Calculated properties

Compound; Symmetry; Case; Theory; Remark; Minimum Cr–F interatomic distance in charge state +5 [Å]; Minimum Cr–F interatomic distance in charge state +3 [Å]; Minimum Cr–F interatomic distance in charge state -1 [Å]
α-aluminium trifluoride; R-3c, rhombohedral; chromium interstitial (Cr_{i}); DD-RSH-CAM; the guest may have taken a host atom's site; 1.73; 1.82; 2.06